DFT results

ScHf2B6 (P-31m) by r2SCAN -> average DOS within approximately ±0.4 eV of the Fermi level 0.157 states/eV per atom
MoAl2Sr3O9 (P-3m1, #164) by r2SCAN -> a-axis length 5.422 Å, c-axis lattice parameter 6.671 Å
HfMoN2 (P-6m2), V substituting for Mo, 12.5% V by r2SCAN -> a-axis length 3.148 Å, c-axis lattice parameter 10.21 Å, average of the 6 shortest interatomic distances from the doping site 2.155 Å, relative change in volume per atom -0.817 %
(0 1 0) Sn2Se3 surface (Pnma, #62), 8.0 Å film by PBEsol -> surface formation energy 0.33 J m⁻²
(1 0 0) IrV9 surface (C2/m, #12), 18.0 Å film by r2SCAN -> work function 3.84 eV
(1 1 0) Ga2MoTi3 surface (P4/mmm, #123), 11.3 Å film by WC -> average DOS within approximately ±0.2 eV of the Fermi level 0.960 states/eV per atom
Li6P2Te3Se5 (P1, #1) by r2SCAN -> εs 7.5
PdSO4 (C2/c), As substituting for O (site 2 of 2), 1 in 32 by PBEsol -> total spin magnetic moment of the cell 1 μB, maximum atom-resolved spin moment 0.325 μB